[r2SCAN+rVV10] AlSnF5 (Immm), (1 1 0) surface plane: surface energy γ = 0.28 J m⁻²
[r2SCAN] CaAu2Zn3 (P6/mmm), (21-31) surface plane: surface energy γ = 1.03 J m⁻²
[r2SCAN] LaAu2Al3 (P6/mmm), (30-31) surface plane: surface energy γ = 1.23 J m⁻²
[r2SCAN] ZrNb2C3 (P-3m1), (01-12) surface: surface energy γ = 1.60 J m⁻²
[r2SCAN] Y4Pd3Ga16 (P4/mmm), (110) surface: surface energy γ = 1.06 J m⁻²
[r2SCAN] Ta5GeB2 (I4/mcm), (1 1 4) surface plane: surface energy γ = 2.99 J m⁻²
[r2SCAN+rVV10] chalcostibite-type CuSbSe2, (0 1 3) surface plane: surface energy γ = 0.40 J m⁻²
[r2SCAN] YRhGe2 (Cmcm), (1 1 1) surface plane: surface energy γ = 1.18 J m⁻²
[PBEsol] CoTi2O5 (Cmcm), (110) surface: surface energy γ = 0.79 J m⁻²
[r2SCAN+rVV10] KTbZnTe3 (Cmcm), (0 4 1) surface plane: surface energy γ = 0.39 J m⁻²
[r2SCAN] MgCd2Se2S (Cmc2_1), (0 1 0) surface plane: surface energy γ = 0.42 J m⁻²
[r2SCAN] NaBa3O (Amm2), (0 1 0) surface plane: surface energy γ = 0.22 J m⁻²
[r2SCAN] MnRu3 (P6_3/mmc), (10-10) surface plane: surface energy γ = 2.69 J m⁻²
[r2SCAN] Ca3Si2O7 (P21/c), (010) surface: surface energy γ = 0.93 J m⁻²
[r2SCAN+rVV10] In7GaAs8 (F-43m), (3 3 1) surface plane (remark: may be polar): surface energy γ = 0.86 J m⁻²
[r2SCAN+U] sillenite Bi25FeO40 (P23), (1 1 0) surface plane (remark: perhaps lowered by a distortion): surface energy γ = 0.55 J m⁻²